Calculated properties

We ran revPBE on CoPdPt2Ge2Si2 (space group I4mm) and found that its mean density of states in a window of roughly ±0.2 eV centred on EF is 0.228 states/eV per atom.